Task: estimate the LAK result for Ti2Al3C4 in P63/mmc (on the lattice of Zr2Al3C4).
Answer: density of states within about 0.4 eV of the Fermi level 0.176 states/eV per atom

Task: estimate the PBE+D3(BJ) result for In2PI in P3m1.
Answer: density of states within about 0.4 eV of the Fermi level 0.200 states/eV per atom

Task: estimate the DFT (LDA) result for MnFePtNi5 in Immm.
Answer: density of states within about 0.4 eV of the Fermi level 0.983 states/eV per atom, spin polarisation near the Fermi level -15.92 % and largest spin moment on one atom 3.183 μB

Q: What does DFT-PBEsol give for RuFe2Pt in P4/mmm?
A: The density of states within about 0.4 eV of the Fermi level is 1.030 states/eV per atom and the largest spin moment on one atom is 2.496 μB.